Calculated properties

amorphous SiO$_2$ with 4.1 OH/nm², reaction O-H* + Si(nPr)(OMe)3 → O-Si(nPr)(OMe)2* + MeOH (Si(nPr)(OMe)3 = trimethoxy(propyl)silane), 1.45 nm² cell / r²SCAN+rVV10 (remark: one patch of a glass that a learned potential made; the slab has a lower form) / Bader charge of the reacting H atom at the transition state 0.66 e / Bader charge of the reacting Si atom at the transition state 3.20 e
amorphous Si$_3$N$_4$ surface with 4.3 NH$_2$ nm⁻² and 4.3 NH nm⁻², reaction N-H* + HfCl4 → N-HfCl3* + HCl at a full inhibitor layer of acetic acid (bound by AcOH + NH2* → C2H3O2* + NH3; 4.3 per nm²), 1.16 nm² cell / r²SCAN+rVV10 (remark: one patch of a glass that a learned potential made; the slab has a lower form) / Bader charge of the reacting H atom at the transition state 0.43 e / Bader charge of the reacting Hf atom at the transition state 2.51 e / Bader charge of the reacting Cl atom at the transition state -0.56 e
hydroxylated m-HfO$_2$(-111) (2.3 terminal OH nm⁻², 2.3 bridging OH nm⁻²), reaction O-H* + HfI4 → O-HfI3* + HI (first ligand exchange), 1.31 nm² cell / r²SCAN+rVV10 / Bader charge of the reacting H atom at the transition state 0.24 e / Bader charge of the reacting Hf atom at the transition state 2.33 e / Bader charge of the reacting I atom at the transition state -0.27 e
otherwise H-covered 4H-SiC(000-1) with bilayer steps, reaction SiHCl3(g) → SiCl3* + H* (dissociative adsorption) at two neighbouring atoms of a step's edge (bare Si and bare Si), 2.62 nm² cell / r²SCAN+rVV10 (remark: a structure isn't fully relaxed; its electronic state is in doubt) / Bader charge of the reacting H atom at the transition state -0.56 e
amorphous Al$_2$O$_3$ with 7.2 OH/nm², reaction [C4H9O3P]H* + MoO2Cl2 → [C4H9O3P]MoOCl2(OH)* at a full inhibitor layer of butylphosphonic acid (bound by BuPO3H2 + OH* → PC4H10O3* + H2O; 5.4 per nm²), 1.11 nm² cell / r²SCAN+rVV10 (remark: an unconfirmed saddle; one patch of a glass that a learned potential made; the reference layer relaxed to a lower form; the slab has a lower form) / Bader charge of the reacting H atom at the transition state 0.66 e / Bader charge of the reacting Mo atom at the transition state 2.54 e
amorphous TiO2 with 4.1 OH per nm², reaction O-H* + RuO4 → O-RuO3(OH)*, 1.46 nm² cell / r²SCAN+rVV10 (remark: one patch of a glass that a learned potential made) / Bader charge of the reacting H atom at the transition state 0.62 e / Bader charge of the reacting Ru atom at the transition state 2.44 e
hydroxylated m-ZrO$_2$(-111) (4.5 bridging OH nm⁻²), reaction O-H* + Ti(NMe2)4 → O-Ti(NMe2)3* + HNMe2 (first ligand exchange), 1.33 nm² cell / r²SCAN+rVV10 / Bader charge of the reacting H atom at the transition state 0.56 e / Bader charge of the reacting Ti atom at the transition state 2.12 e / Bader charge of the reacting N atom at the transition state -1.18 e